Computed values

Task: estimate the LAK on r2SCAN geometries result for an In atom (neighbours O at 2.05, 2.16, 2.20, 2.21, 2.28 and 2.30 Å; nearest metal Zn at 2.73 Å; 4.7 Å from the defect) at an O vacancy (charge +1; the missing O was bonded to 1 In, 1 Ga and 2 Zn; nearest metals Ga at 1.7 Å, In at 2.4 Å, Zn at 2.4 Å, Zn at 2.9 Å and Zn at 3.4 Å) in non-crystalline InGaZnO4 formed by cooling at 270 kelvin per picosecond (remark: not checked against measurements; a learned potential made the glass; the structure isn't a minimum in HSE06; the isotropic part lacks core polarization; this form is never the stable one in HSE06).
Answer: Fermi contact term for ¹¹⁵In 26.0 MHz, weakest principal hyperfine coupling to the indium-115 nucleus 24.2 MHz, intermediate-magnitude principal value of the ¹¹⁵In hyperfine tensor 24.3 MHz and principal value of A(¹¹⁵In) with the largest magnitude 29.4 MHz